With DFT (r2SCAN), we obtain for interstitial boron (Bᵢ) in Mo (in the lowest-energy configuration along its migration path) (remark: the same calculation in PBEsol missed its lab check) a minimum principal component of the elastic dipole tensor (positive = expansive) of 11.2 eV, a median of the three elastic dipole tensor eigenvalues (positive when the crystal tends to expand) of 11.2 eV and a P1 (elastic dipole principal values ordered P1 ≥ P2 ≥ P3, positive for dilatation of the crystal) of 27.7 eV.

Calculations on a complex of interstitial nitrogen and tin at a substitutional site (Nᵢ–Sn_Si) in Si (ground-state configuration in each charge state) with DFT (r2SCAN) yield a P_min (q = -1, EF at VBM), lowest principal value of the elastic dipole tensor Pij (P > 0 for expansion) of -3.3 eV, an intermediate principal component of the defect elastic dipole in charge state -1, Fermi energy at the valence-band maximum, positive for a defect that expands the host of 8.4 eV and an elastic dipole tensor, max. principal value (q = -1, EF at VBM, > 0 for expansion) of 19.4 eV.

Calculations on a complex of interstitial lithium and carbon substituting for oxygen (Liᵢ–C_O) in beta-Ga₂O₃ (ground-state configuration in each charge state) with DD-r2SCAN (remark: not checked against measurements) yield a P_min (q = -1, EF at VBM), lowest principal value of the elastic dipole tensor Pij (P > 0 for expansion) of 12.1 eV, an intermediate principal component of the defect elastic dipole in charge state -1, Fermi energy at the valence-band maximum, positive for a defect that expands the host of 14.1 eV and an elastic dipole tensor, max. principal value (q = -1, EF at VBM, > 0 for expansion) of 23.5 eV.

Calculations on interstitial Ti in CuAu-I ordered InGaAs2 (P-4m2) (an ordered alloy, in the lowest form on its migration path) with hybrid DFT (HSE06) (remark: a rival form or path lies close; not checked against measurements) yield a P_min (q = +2, EF at VBM), lowest principal value of the elastic dipole tensor Pij (P > 0 for expansion) of 2.3 eV, an intermediate principal component of the defect elastic dipole in charge state +2, Fermi energy at the valence-band maximum, positive for a defect that expands the host of 7.1 eV and an elastic dipole tensor, max. principal value (q = +2, EF at VBM, > 0 for expansion) of 8.6 eV.

Calculations on a complex of interstitial hydrogen and boron at a substitutional site (Hᵢ–B_C) in diamond (C) (ground-state configuration in each charge state) with DD-r2SCAN yield a lowest principal value of the force dipole tensor at defect charge q = 0 (positive when it dilates the crystal) of 9.5 eV, a middle principal value of the elastic dipole tensor Pij at q = 0 (positive = expands the crystal) of 11.0 eV and a maximum eigenvalue of the elastic dipole tensor Pij for q = 0 (positive = expansive) of 17.8 eV.

With RPBE, we obtain for arsenic substituting for silicon (As_Si) in orthorhombic NiSi (No. 62) (remark: not checked against measurements) a minimum principal component of the elastic dipole tensor (positive = expansive) of 3.2 eV, a median of the three elastic dipole tensor eigenvalues (positive when the crystal tends to expand) of 4.3 eV and a P1 (elastic dipole principal values ordered P1 ≥ P2 ≥ P3, positive for dilatation of the crystal) of 4.7 eV.

Calculations on boron substituting for silicon (B_Si) in 4H-SiC (No. 186) (ground-state configuration in each charge state) with DFT (r2SCAN) (remark: not checked against measurements) yield a P_min (q = -1, EF at VBM), lowest principal value of the elastic dipole tensor Pij (P > 0 for expansion) of -10.3 eV, an intermediate principal component of the defect elastic dipole in charge state -1, Fermi energy at the valence-band maximum, positive for a defect that expands the host of -10.3 eV and an elastic dipole tensor, max. principal value (q = -1, EF at VBM, > 0 for expansion) of -5.7 eV.

Calculations on C on Si's site in C54 TiSi2 (Fddd) with RPBE (remark: not checked against measurements) yield a minimum principal component of the elastic dipole tensor (positive = expansive) of -10.4 eV, a median of the three elastic dipole tensor eigenvalues (positive when the crystal tends to expand) of -5.8 eV and a P1 (elastic dipole principal values ordered P1 ≥ P2 ≥ P3, positive for dilatation of the crystal) of -2.1 eV.